* GaAlO3 (space group R32), at 7.5 GPa: DFT (PBE) lattice constant a 4.891 Å, lattice constant c 13.20 Å, density 5.270 g/cm³, mean distance to the nearest neighbour 1.894 Å, shortest distance from Al to its first shell of neighbours 1.867 Å, longest distance from Al to its first shell of neighbours 1.978 Å
* Al2Ga2GeO8 (space group C2/m): DFT (PBEsol) lattice constant a 11.91 Å, lattice constant b 2.950 Å, lattice constant c 9.287 Å, density 4.892 g/cm³, mean distance to the nearest neighbour 1.845 Å, β of the conventional cell 124.9 °